## Ruddlesden-Popper Ba4Zr3S10 [I4/mmm, #139], +3% strain applied along the [110] axis
r2SCAN+SOC results
E_strained − E_unstrained: 6.279 meV atom⁻¹
σ (uniaxial, tension positive): 2.518 GPa

## KAuCl4 (potassium tetrachloroaurate) [P2_1/c, #14]
r2SCAN results
CBM effective mass: 0.91 mₑ